Calculated properties

Within r2SCAN, O8P2PbTh (P-1) is found to have a ΔE_hull of 0.0 meV atom⁻¹, a cohesive energy per atom of 6.00 eV/atom, a calculated density of 6.81 g/cm3 and a DFT+SOC formation energy of -2.777 eV/atom.
BiPd2Sc5 (I4/mcm) was studied in r2SCAN, where its incompressibility equals 81 GPa.
K2O12ScTe3 (R-3m) was studied in r2SCAN, where its average volume per atom equals 15 Å³ per atom.
Within r2SCAN, Al2Cu3Mg (P4/mmm) is found to have a mean Bader effective charge QB of Mg of 1.57 e, a mean Bader effective charge QB of Cu of -1.51 e and a mean Bader effective charge QB of Al of 1.47 e.
Al16Ir7Nb6 (Fm-3m) was studied in r2SCAN (remark: metallic, and in good metals electrons carry most of the heat), where its Pugh ratio (K/G) equals 1.89, its longitudinal sound velocity equals 6.06 km/s, its transverse sound velocity equals 3.37 km/s, its average elastic wave velocity vm equals 3.76 km/s, its TD equals 452 K and its theoretical minimum κL equals 1.2 W/mK.
Within r²SCAN+rVV10, In3ScTe6Y2 (C2/m) is found to have a 11 component of the elastic stiffness tensor in Voigt notation of 63.8 GPa, a 12 component of the elastic stiffness tensor in Voigt notation of 16.1 GPa, a 13 component of the elastic stiffness tensor in Voigt notation of 22.5 GPa, a 22 component of the elastic stiffness tensor in Voigt notation of 64.0 GPa, a 23 component of the elastic stiffness tensor in Voigt notation of 22.4 GPa and a 33 component of the elastic stiffness tensor in Voigt notation of 56.9 GPa.
Within r2SCAN, GaHfRh (P-62m) is found to have a ρλ along the worst axis of 25.6 ×10⁻¹⁶ Ω m².
Within r2SCAN, LiO4PtRh (Imma) is found to have a ΔE_hull of 0.0 meV atom⁻¹, a cohesive energy per atom of 4.58 eV/atom, a calculated density of 7.72 g/cm3 and a DFT+SOC formation energy of -1.152 eV/atom.
Within r²SCAN+rVV10, Cl9Nd7S6 (P2/c) is found to have a Nd 5d PDOS per atom integrated over occupied states of 1.7, a S 3p PDOS per atom integrated over occupied states of 4.7, a barycentre of the filled part of the S 3p band referenced to the valence band edge Ev of -1.68 eV, a Cl 3p PDOS per atom integrated over occupied states of 5.4 and a barycentre of the filled part of the Cl 3p band referenced to the valence band edge Ev of -3.40 eV.
PdSbTe (P213) was studied in r2SCAN, where its partial DOS of Pd 4d states at EF per eV and Pd atom equals 0.36, its partial DOS of Sb 5s states at EF per eV and Sb atom equals 0.096, its partial DOS of Sb 5p states at EF per eV and Sb atom equals 0.32, its partial DOS of Te 5s states at EF per eV and Te atom equals 0.036 and its partial DOS of Te 5p states at EF per eV and Te atom equals 0.47.
Ba3NF3 (P21/m) was studied in r2SCAN, where its enthalpy of formation equals -2.9 eV/atom.
AgHg2InSe4 (Cm) was studied in r²SCAN+rVV10, where its density of states at the Fermi energy equals 0.007 per eV per atom.
Within r²SCAN+rVV10, GaMnSe5Sr2 (Cmc21) is found to have a total magnetic moment per atom of 0.4 μ_B/atom.
Within r²SCAN + SOC, C15H13Cl2NO2 (P-1) is found to have a spin splitting ΔEVB of 0.00 meV, a k-linear spin-splitting coefficient of the valence band of 0.00 eV Å, a conduction-band spin splitting Δc of 0.00 meV and a spin-splitting parameter α of the conduction band of 0.00 eV Å.
Within r²SCAN+U, alluaudite-type AgAs3H2Mn3O12 is found to have a mh* (∥ c) of 1.7 m0, a mh* normal to the bc plane of 19 m0 and a hole effective mass along [010] of 24 m0.
Nb2Pt6Rh (C2/m) was studied in r2SCAN, where its DOS at the Fermi level (SOC included) equals 0.53 per eV per atom and its E_coh (SOC) equals 6.02 eV/atom.
Within r2SCAN, CaS6Sc5 (C2/m) is found to have a 44 component of the elastic stiffness tensor in Voigt notation of 79.9 GPa, a 55 component of the elastic stiffness tensor in Voigt notation of 80.1 GPa, a 66 component of the elastic stiffness tensor in Voigt notation of 59.5 GPa, a 15 component of the elastic stiffness tensor in Voigt notation of -28.7 GPa, a 25 component of the elastic stiffness tensor in Voigt notation of 30.1 GPa and a 35 component of the elastic stiffness tensor in Voigt notation of -0.3 GPa.
Within r2SCAN, Al3SiSr (I4mm) is found to have a G of 34.4 GPa, a modulus of elasticity in tension of 87.1 GPa, a Poisson's ratio (μ) of 0.26, a calculated density of 3.08 g/cm3, a bulk modulus −V(∂P/∂V) of 60.4 GPa and a universal anisotropic index of 0.89.
Co3Cu2Ga8 (Cmmm) was studied in r2SCAN, where its ε″ (interband, 3 eV) equals 18 and its ε″ (interband, 5 eV) equals 9.2.
As3Ba6Br2Cl (P-3m1) was studied in r²SCAN+rVV10, where its enthalpy of formation equals -1.9 eV/atom.
Within r²SCAN+rVV10, BiP2Te3Y6 (C2/m) is found to have a mean Bader effective charge QB of Y of 1.72 e, a mean Bader effective charge QB of Bi of -1.71 e, a mean Bader effective charge QB of P of -2.15 e and a mean Bader effective charge QB of Te of -1.44 e.
AlLa3Ru3 (Cmcm) was studied in r2SCAN, where its shortest Ru–Al distance equals 2.55 Å, its nearest-neighbour spacing d(Ru–Ru) equals 2.77 Å and its shortest La–Ru distance equals 2.90 Å.
Within HSE06, WP3O9 (Cc) is found to have a calculated E_gap of 3.6 eV.
Within r2SCAN, HfTi5In2 (I4/mmm) is found to have a Hf-site μ_spin magnitude (incl. SOC) of 0.42 μB.
Within r2SCAN, HfZnSi (Pnma) is found to have an unscreened plasma energy of the conduction electrons of 2.68 eV, a lowest bare plasma energy over all polarisations of 2.56 eV, a lowest plasmon energy ħω_pl of 17.83 eV, a solar absorptance αs (opaque) of 44 %, a visible light transmittance of a 10 nm film of 21 % and a hyperbolic spectral bandwidth Δ(ħω) of 0.00 eV.
Ca2Ir4ZnAs3 (P-4m2) was studied in r2SCAN, where its ε″ (interband, 0.5 eV) equals 34, its ε″ (interband, 0.75 eV) equals 33, its ε″ (interband, 1 eV) equals 34, its ε″ (interband, 1.25 eV) equals 31, its ε″ (interband, 1.5 eV) equals 21 and its ε″ (interband, 2 eV) equals 21.
Al2BLaTc2 (P4/mmm) was studied in r2SCAN, where its hyperbolic spectral bandwidth Δ(ħω) equals 0.00 eV and its ⟨ε2^inter⟩ (800–2500 nm) equals 33.
Within r²SCAN shifted to the HSE06 gap + SOC, At3FrGe (R3m) is found to have a no(589 nm) of 2.94 and a c-axis refractive index at 589 nm of 2.74.
Ag3Au8In2 (Cmmm) was studied in r2SCAN, where its average Bader volume per Ag atom equals 17.4 Å³, its average Bader volume per Au atom equals 21.5 Å³ and its average Bader volume per In atom equals 18.3 Å³.
Within r2SCAN, Au4Na4Rb3 (Immm) is found to have a Re(ε) at 633 nm of -0.52 and an ε″(633 nm) of 4.1.
OSSrZn (Pnma) was studied in r2SCAN, where its ΔE_hull equals 9 meV atom⁻¹, its cohesive energy per atom equals 4.31 eV/atom and its calculated density equals 4.28 g/cm3.
Ga2Mg4Y (Cmmm) was studied in r2SCAN, where its 11 component of the elastic stiffness tensor in Voigt notation equals 86.5 GPa, its 12 component of the elastic stiffness tensor in Voigt notation equals 32.5 GPa, its 13 component of the elastic stiffness tensor in Voigt notation equals 42.9 GPa, its 22 component of the elastic stiffness tensor in Voigt notation equals 98.9 GPa, its 23 component of the elastic stiffness tensor in Voigt notation equals 36.1 GPa and its 33 component of the elastic stiffness tensor in Voigt notation equals 81.7 GPa.